Formula	Symmetry	System	Theory	Remark	Result
Sc3Ir2Hg3	P-62m, #189	-	DFT (PBEsol)	without LO-TO splitting	highest-frequency Γ mode without LO–TO splitting 266 1/cm
CsTl2NbSe4	I-42m, #121	on the lattice of CsTl2NbS4	r2SCANh	-	computed energy gap 2.8 eV
Co2Pt	Cmcm, #63	spins up-up-down-down	HSE06 hybrid DFT	-	net magnetization 0.0 μB/atom
CuGa2PS2	I-4m2	-	DFT (PBEsol)	-	θD^el 384.3 K
VPt2SSe5	P3m1, #156	-	rVV10	-	enthalpy of formation -0.4 eV/atom
Cd2PtSn	Cmc2_1, #36	on the lattice of Mg2PtSn	DFT (PBEsol)	-	computed energy gap 0.0 eV
Cs2Ca2PAs	Pmma, #51	-	MACE-MPA-0 (machine-learned potential)	-	ΔE vs. P4mm order -4.091 meV/atom
Cd3Zn2Te4Se	Cm, #8	at 3 GPa	SG4	-	CBM effective mass 0.07 m_e